First-principles data

We ran DFT-r2SCAN on monoclinic Hf5TiRh8In2 in P2/m and found that its mean distance from Hf to its 8 nearest neighbours is 2.791 Å and its mean distance from Ti to its 8 nearest neighbours is 2.677 Å. We ran DFT-r2SCAN on monoclinic HfZr3Ni2Ge2Si2 in Cm and found that its mean distance from Hf to its 8 nearest neighbours is 2.863 Å and its mean distance from Zr to its 8 nearest neighbours is 2.835 Å. We ran DFT-r2SCAN on orthorhombic HfV2Ag2 in Cmcm and found that its mean distance from Hf to its 8 nearest neighbours is 2.791 Å. When monoclinic Hf2NiGeSi in C2/m is calculated with DFT-r2SCAN, the mean distance from Hf to its 8 nearest neighbours is 2.815 Å. We ran DFT-HSE06 on orthorhombic Ca3Hf2TiIr3Ga3 in Imm2 and found that its mean distance from Hf to its 8 nearest neighbours is 2.855 Å.